{"formula": "Li2ZnGe", "sg": "P63/mmc", "xc": "r2SCAN", "magnetic moment [μB/atom]": 0.00}
{"formula": "trigonal LiTl₂VCl₆", "sg": "P-3m1", "xc": "r²SCAN+U+rVV10", "magnetic moment [μB/atom]": 0.00}
{"formula": "rhombohedral Ce₅Fe₂B₆", "sg": "R-3m", "xc": "PBE", "magnetic moment [μB/atom]": 0.00}
{"formula": "palladosilicide (palladium silicide)", "xc": "r2SCAN", "magnetic moment [μB/atom]": 0.00}